| Compound | Case | Functional | Remark | Quadrupole coupling constant C_Q of ¹¹⁵In [MHz] |
|---|---|---|---|---|
| InGaZnO₄ in a low-density amorphous state at 4.75 g/cm³ | In atom (bonded to 5 O at 2.07 to 2.45 Å), quenched sample no. 6, free of defects | LAK on r2SCAN geometries | such values missed their lab check, which had only other elements; a learned potential made the glass | 330 |